Calculated properties

At the PBEsol level, AuRhSe2 in P6_3/mmc, no. 194 (+4.5% shear strain between [0001] and [11-20]) (remark: doubtful: the gap is so narrow that the bands may be crossed or inverted) shows a calculated smallest valence-to-conduction band gap at the same k-point of 0.601 eV.
At the B3LYP level, Cd4HgZnTe6 in P3m1, no. 156 (+2% uniaxial strain along [0001]) shows a calculated smallest valence-to-conduction band gap at the same k-point of 1.302 eV.
At the PBEsol level, BaHfNb2O8 in P-3m1, no. 164 shows a calculated smallest valence-to-conduction band gap at the same k-point of 4.314 eV.
According to r2SCAN0, In4Al2P3As3 in P3m1, no. 156 has a calculated smallest valence-to-conduction band gap at the same k-point of 2.302 eV.
According to r²SCAN, ZnTe in Pnma, no. 62 (at 2 GPa) has a calculated smallest valence-to-conduction band gap at the same k-point of 1.920 eV. In the lab, ZnTe (F-43m) at ambient pressure shows a band gap of 2.26 eV (298 K).
At the PBEsol+U level, Cs2CeI6 in P-3m1 shows a calculated smallest valence-to-conduction band gap at the same k-point of 0.784 eV.
At the LDA level, InAl2Sb3 in Imm2, no. 44 (+1.5% shear strain between [010] and [100]) shows a calculated smallest valence-to-conduction band gap at the same k-point of 0.944 eV.
At the GW (G0W0 from HSE06) level, KTlO in C2/m, no. 12 (+1.6% uniaxial strain along [100]) shows a calculated smallest valence-to-conduction band gap at the same k-point of 2.968 eV.
At the HSE12s level, CN in Pnnm, no. 58 (at 4 GPa) shows a calculated smallest valence-to-conduction band gap at the same k-point of 6.466 eV and a hole effective mass (harmonic mean over directions) of 0.601 mₑ.
According to HSE03, In2Al2PAs3 in Cmm2 (+3% biaxial strain in the (001) plane) has a calculated smallest valence-to-conduction band gap at the same k-point of 1.430 eV.
At the evGW0@r2SCAN level, Cd5MgSTe5 in Pmm2, no. 25 shows a calculated smallest valence-to-conduction band gap at the same k-point of 1.939 eV and a median photon energy hν for optical transitions of 5.580 eV.
At the HSE06 level, BaHfSb2O8 in C2/m shows a calculated smallest valence-to-conduction band gap at the same k-point of 4.398 eV.